First-principles data

r²SCAN+rVV10 run on clean Ru(0001) surface, band of the skeletal bend at C bonded to O, two Ru and W (mixed with the skeletal bend at Ru bonded to C, O and 9 Ru; the 3rd highest in wavenumber of 3 such; one mode per cell) at the reacting site after the step W(CO)6 → W(CO)5* + CO*, A_cell = 1.0 nm² (remark: such values missed their lab check in r2SCAN+rVV10; the product may have lower forms) finished: vibrational frequency in the harmonic approximation = 353 cm^-1
r²SCAN+rVV10 run on hydroxylated m-HfO2(-111) with 2.3 terminal and 2.3 bridging OH groups per nm², gain peak (mostly the O-H stretch of weakly hydrogen-bonded OH bonded to two Hf) in the infrared difference spectrum (after less before, reacting groups only, field normal to the surface, 20 cm-1 line width) of the step O-H* + SiH3(NSi2H6) → O-SiH3* + disilazane, A_cell = 1.3 nm² (remark: such values missed their lab check in r2SCAN+rVV10; the product may have lower forms) finished: vibrational frequency in the harmonic approximation = 3599 cm^-1